| Compound | Symmetry | Case | Method | Upper cut-off frequency enclosing 50% of the integrated spectral thermal conductivity κ(ω) for 100 nm grains [cm⁻¹] | Upper cut-off frequency enclosing 90% of the integrated spectral thermal conductivity κ(ω) for 100 nm grains [cm⁻¹] |
|---|---|---|---|---|---|
| rhombohedral Al2 As2 Ca1 O7 | R32 | at 300 K | r²SCAN | 79 | 183 |
| orthorhombic Cu1 Ir1 S4 Sn1 | Imma | at 600 K | r²SCAN | 55 | 143 |
| triclinic As1 Zn1 | P-1 | at 300 K | r²SCAN | 58 | 146 |
| NaLi2AcBi2 | P-3m1 | at 300 K | r²SCAN+rVV10 | 43 | 74 |
| MgNbOsAl | F-43m | at 300 K | r²SCAN | 95 | 209 |
| MnVP2O7 | C2 | at 300 K | r²SCAN+U | 137 | 331 |
| Ba4TiP4 | P-43n | at 300 K | r²SCAN+rVV10 | 29 | 56 |
| double perovskite Sr2FeSbO6 | P2_1/c | at 300 K | r²SCAN+U | 94 | 347 |
| rhombohedral B2 Ca1 O6 Sn1 | R-3 | at 300 K | r²SCAN | 102 | 222 |
| orthorhombic O5 Sr1 V2 | Pmmn | at 300 K | r²SCAN+U | 90 | 398 |
| monoclinic Cr2 Se4 V1 | C2/m | at 600 K | r²SCAN | 75 | 147 |
| rhombohedral Li2 O4 W1 | R-3 | at 600 K | r²SCAN | 37 | 170 |
| tetragonal Cd1 N2 Si1 | I-42d | at 300 K | r²SCAN | 91 | 418 |
| orthorhombic K3 P11 | Pbcn | at 300 K | r²SCAN+rVV10 | 25 | 57 |
| rhombohedral Cu1 F6 Ga1 | R-3 | at 600 K | r²SCAN | 92 | 218 |
| monoclinic Gd11 O24 Y5 | C2 | at 300 K | r²SCAN | 64 | 128 |